DFT results

rVV10 predicts that Y2H2SeS3 (Pm) (+1.5% [010] uniaxial strain) (remark: without LO-TO splitting) has a highest Γ-point phonon frequency of 2537 cm^-1.
DFT (PBEsol) predicts that Ti2W7 (P-3m1) has an electron-phonon resistivity at 300 K of 7.9 μΩ·cm.
DFT (r2SCAN) gives AuCu (Pmmn) a density of electronic states g(E) within roughly 0.2 eV on either side of the Fermi level of 0.260 states/eV per atom, a mean Fermi velocity ⟨vF⟩ of 10.51 10⁵ m/s, a G_VRH of 28.75 GPa, a Young's modulus E in the Hill approximation of 81.05 GPa, a polycrystalline Poisson's ratio ν (Hill average) of 0.410 and a polycrystalline longitudinal sound velocity of 3.571 km/s. Measurements on AuCu (fcc, Fm-3m) find a Young's modulus of 102.97 GPa (polycrystal).
PET-OMat-S (machine-learned potential) gives Mg2La3Sn (Cmmm) a minimum optical phonon frequency ω_min at the Γ point (imaginary modes negative) of 33.26 cm^-1.
optB86b-vdW predicts that Si6CSn3Ge2 (C2) has a density of electronic states g(E) within roughly 0.4 eV on either side of the Fermi level of 0.104 states/eV per atom.
DFT (PBEsol) predicts that Y5SbBi4 (Immm) has a minimum optical phonon frequency ω_min at the Γ point (imaginary modes negative) of 40.29 cm^-1.
PET-OMat-S (machine-learned potential) predicts that V2PtC (R3m) has a minimum optical phonon frequency ω_min at the Γ point (imaginary modes negative) of 105.5 cm^-1.
DFT (r2SCAN) gives ZrTi3 (Cmcm) a density of 5.166 g/cm^3, an average distance from each atom to its closest neighbor of 2.940 Å, a unit cell dimension a of 6.059 Å, a length of lattice vector b of 10.44 Å, a c of 4.772 Å and an average nearest-neighbor distance at the 12-coordinate Zr site of 3.001 Å.
DFT (r2SCAN) gives Ga4N2PAs (I-4) a calculated direct gap Eg,dir of 1.367 eV.
hybrid DFT (HSE06) gives CuAgZnGeS4 (I-4) a volume of 20.3 Å^3/atom.
DFT (r2SCAN) predicts that NbTa2C2 (R-3m) has an electron-phonon resistivity at 300 K of 15.3 μΩ·cm.
DFT (r2SCAN) gives Mg4TaNbN6 (Cm) (under biaxial strain of +2.4% in the (100) plane, other dimensions fixed) (remark: without LO-TO splitting) a highest Γ-point phonon frequency of 830 cm^-1.
BEEF-vdW predicts that Cd3In2GaAs3S3 (Cm) has a calculated direct gap Eg,dir of 0.286 eV.
DFT (PBEsol) gives L11 PdAg (R-3m) an electron-phonon resistivity at 300 K of 2.8 μΩ·cm.
SCAN+rVV10 gives wurtzite HgSe a heat of formation of -0.17 eV per atom. Measurements on HgSe (F-43m) find a formation enthalpy of -10.4 kcal/mol (298 K).
PBEsol+U predicts that EuFCl (P4/nmm) has a maximum atom-resolved spin moment of 6.747 Bohr magnetons.